{"compound": "wurtzite ZnO", "space_group": "P63mc", "system": "Cr on Zn's site, charge +2, spin 1, about C3v symmetry, nucleus: Zn with 4 O at 1.94 to 2.11 Å, 3.27 Å from the atom with the most spin, mean of 9 alike", "method": "PBEsol on HSE06 geometries", "quadrupole coupling constant of ⁶⁷Zn [MHz]": 23.4, "∫(ρ↑ − ρ↓) dV over the atom's Voronoi cell [electrons]": 0.005}